Crystal	Symmetry	Method	Heat of formation [eV per atom]
tetragonal Ca₂Th₄P₅	No. 139	r2SCAN	-1.51
orthorhombic LaSiO	No. 63	r2SCAN	-2.20